* hydrogenated amorphous silicon carbonitride (SiCN:H) with 39% H (modelled as Si36N22C28H54), reaction Si-C + H2O → Si-OH + H-C of one molecule with one Si-C bond, at one 1.89 Å bond picked for a low product, with the attacked Si bonded to 1 H, 1 N and 2 C, and the leaving C to 1 H and 3 Si at angles of 90°, 110° and 146° to the bond, in the product: r2SCAN+rVV10 (remark: the glass is a bond-switching model) net charge on the attacked Si by Bader partitioning 2.95 e, QTAIM charge of the leaving C atom -1.44 e, net Bader charge on the reacting molecule's O -1.45 e, Bader effective charge of the H atom that undergoes transfer 0.00 e
* a-SiC:H with 42 at.% H (modeled as Si40C44H60), reaction Si-CH3 + H2 → Si-H + CH4 of one molecule with one Si-CH3 bond, at one 1.89 Å bond picked for a low transition state, with the attacked Si bonded to 3 C and 1 Si, and the leaving C to 3 H and 1 Si at angles of 107°, 107° and 119° to the bond, with the molecule beside it, before it reacts: r2SCAN+rVV10 (remark: the glass is a bond-switching model) net charge on the attacked Si by Bader partitioning 2.01 e, QTAIM charge of the leaving C atom -0.67 e, Bader charge on the attacking H atom of the molecule -0.06 e, Bader effective charge of the H atom that undergoes transfer 0.03 e